Computed values

AsH3 adsorbed on bare GaAs(110), coverage 0.74 per nm², intact; r2SCAN+rVV10; shortest bond from adsorbate As to surface Ga: 2.63 Å; largest change in As-H bond length on adsorption: -0.015 Å